Li4Al3H3 (R-3m) (nonmagnetic calculation) was studied in r²SCAN+rVV10, where its energy of formation equals -0.27 eV per atom.